With rev-vdW-DF2, we obtain for NH3 on Cl-precovered Rh(111) (6.0 Cl/nm²) (lateral cell area: 1.01 nm²) a net Bader charge of the adsorbate of 0.22 e, a ΔΦ_ads of -0.45 eV and an ω_max of the adsorbate (harmonic) of 3391 1/cm.
Calculations on MoOBr2 on O-precovered Mo(110) (8.0 O/nm²) (lateral cell area: 1.12 nm²) with rev-vdW-DF2 yield a net Bader charge of the adsorbate of -0.94 e, a ΔΦ_ads of -0.13 eV and an ω_max of the adsorbate (harmonic) of 710 1/cm.
With r²SCAN+rVV10, we obtain for EtNH2 adsorbed on α-quartz SiO2(0001) with 9.7 geminal silanols per nm² (molecular adsorption, coverage 0.70 nm⁻²) a net Bader charge of the adsorbate of 0.12 e and a shift in the local vacuum level above the surface upon adsorption of -0.63 eV.
With rev-vdW-DF2, we obtain for CH3C(C)CCH2 adsorbed on CsCl-type RuSi(110) with Ru/Si termination a net Bader charge of the adsorbate of -1.86 e, a work function change upon adsorption at one adsorbate per 0.97 nm² of -0.49 eV and an ω_max of the adsorbate (harmonic) of 3047 1/cm.
Calculations on atomic hydrogen on the aluminum/nickel-terminated NiAl(110) surface precovered with iodine at 4.3 atoms/nm² (lateral cell area: 0.94 nm²) with rev-vdW-DF2 yield a net Bader charge of the adsorbate of -0.44 e, a ΔΦ_ads of -0.01 eV and an ω_max of the adsorbate (harmonic) of 1102 1/cm.
With rev-vdW-DF2, we obtain for SiCl(ads) on Ni(111) a net Bader charge of the adsorbate of 0.50 e, a work function change upon adsorption at one adsorbate per 0.85 nm² of -0.06 eV and an ω_max of the adsorbate (harmonic) of 603 1/cm.
With rev-vdW-DF2, we obtain for CoCl adsorbed on Si-terminated CoSi2(111) precovered with 16.1 Si per nm² (1.12 nm² cell) a net Bader charge of the adsorbate of -1.00 e, a ΔΦ_ads of 0.02 eV and an ω_max of the adsorbate (harmonic) of 326 1/cm.
Calculations on PhEt adsorbed on hydroxylated α-Al2O3(0001), with 15.3 bridging OH per nm² (molecular adsorption, coverage 0.73 nm⁻²) with r²SCAN+rVV10 yield a net Bader charge of the adsorbate of 0.02 e and a shift in the local vacuum level above the surface upon adsorption of -0.03 eV.
With r²SCAN+rVV10, we obtain for N2 on 4H-SiC(0001) terminated by one OH group per surface Si atom (molecular adsorption, coverage 1.02 nm⁻²) (remark: an idealized termination) a net Bader charge of the adsorbate of 0.00 e and a shift in the local vacuum level above the surface upon adsorption of 0.00 eV.
Calculations on AlHMe2 adsorbed on bare Si(100), with buckled dimers (p(2×2)) (molecular adsorption, coverage 0.85 nm⁻²) with r²SCAN+rVV10 (remark: at best metastable, as a reacted form is lower in r2SCAN+rVV10) yield a net Bader charge of the adsorbate of -0.01 e and a shift in the local vacuum level above the surface upon adsorption of -0.68 eV.
Calculations on HfCl4 adsorbed on a free monolayer of MoSe2 (coverage 0.66 per nm², intact) with r²SCAN+rVV10 yield a net Bader charge of the adsorbate of -0.02 e and a shift in the local vacuum level above the surface upon adsorption of 0.05 eV.
Calculations on surface-bound SiI on silicon-terminated C54-TiSi2(111) with rev-vdW-DF2 yield a net Bader charge of the adsorbate of -0.37 e, a work function change upon adsorption at one adsorbate per 1.36 nm² of 0.06 eV and an ω_max of the adsorbate (harmonic) of 390 1/cm.
Calculations on O3 on Ge(100)-(2×1) where every dimer carries one OH on one atom and one H on the other, the OH always on the same side of the row (molecular adsorption, coverage 0.78 nm⁻²) with r²SCAN+rVV10 (remark: at best metastable, as a reacted form is lower in r2SCAN+rVV10; a bond of the surface opens) yield a net Bader charge of the adsorbate of -1.36 e and a shift in the local vacuum level above the surface upon adsorption of 0.29 eV.
With rev-vdW-DF2, we obtain for Ir(CH2CHCH2) adsorbed on Ir(111) a net Bader charge of the adsorbate of 0.18 e, a work function change upon adsorption at one adsorbate per 1.03 nm² of -1.01 eV and an ω_max of the adsorbate (harmonic) of 3114 1/cm.
Calculations on BCl3 on clean InP(110) (molecular adsorption, coverage 0.68 nm⁻²) with r²SCAN+rVV10 yield a net Bader charge of the adsorbate of -0.44 e and a shift in the local vacuum level above the surface upon adsorption of 0.38 eV.
With rev-vdW-DF2, we obtain for Al(C2H5)Br adsorbed on Al-terminated Al3Ti(110) a net Bader charge of the adsorbate of -0.54 e, a work function change upon adsorption at one adsorbate per 1.4 nm² of 0.09 eV and an ω_max of the adsorbate (harmonic) of 2981 1/cm.
With rev-vdW-DF2, we obtain for CHCN adsorbed on the N/Ti-terminated TiN(100) surface a net Bader charge of the adsorbate of -1.00 e, a work function change upon adsorption at one adsorbate per 1.07 nm² of 0.70 eV and an ω_max of the adsorbate (harmonic) of 3128 1/cm.
With r²SCAN+rVV10, we obtain for SiPh(OMe)3 adsorbed on bare Cu(111) (molecular adsorption, coverage 0.67 nm⁻²) a net Bader charge of the adsorbate of -0.08 e and a change in work function on adsorption (ΔΦ) of -1.41 eV.
Calculations on AlH(CH2CHCH2) adsorbed on the Al/Ir-terminated IrAl(110) surface with rev-vdW-DF2 yield a net Bader charge of the adsorbate of 0.76 e, a work function change upon adsorption at one adsorbate per 1.02 nm² of -0.97 eV and an ω_max of the adsorbate (harmonic) of 3067 1/cm.
With r²SCAN+rVV10, we obtain for TiBr4 on an otherwise clean Ru(0001) surface (molecular adsorption, coverage 0.99 nm⁻²) (remark: partly dissociated, with a bond stretched by over 18%) a net Bader charge of the adsorbate of -0.45 e and a change in work function on adsorption (ΔΦ) of -0.62 eV.
Calculations on the CH2C(O)CHCC–ScSi(010) adsorption system (scandium/silicon surface termination, Miller indices in the c < a < b setting) with rev-vdW-DF2 yield a net Bader charge of the adsorbate of -2.99 e, a work function change upon adsorption at one adsorbate per 1.16 nm² of 0.68 eV and an ω_max of the adsorbate (harmonic) of 3056 1/cm.
With r²SCAN+rVV10, we obtain for GaEt3 adsorbed on a free monolayer of h-BN (molecular adsorption, coverage 0.74 nm⁻²) a net Bader charge of the adsorbate of -0.02 e and a shift in the local vacuum level above the surface upon adsorption of 0.06 eV.
With rev-vdW-DF2, we obtain for CH3C adsorbed on the N termination of epsilon-TaN(10-11) a net Bader charge of the adsorbate of -1.11 e, a work function change upon adsorption at one adsorbate per 1.12 nm² of -0.13 eV and an ω_max of the adsorbate (harmonic) of 2951 1/cm.
With rev-vdW-DF2, we obtain for SiH3SiH2 adsorbate on NiSi2(111), Si-terminated a net Bader charge of the adsorbate of 0.08 e, a work function change upon adsorption at one adsorbate per 1.15 nm² of -0.08 eV and an ω_max of the adsorbate (harmonic) of 2150 1/cm.